According to r2SCAN+rVV10, GaSO3Cl2F [#2] has a formation energy of -1.54 eV per atom.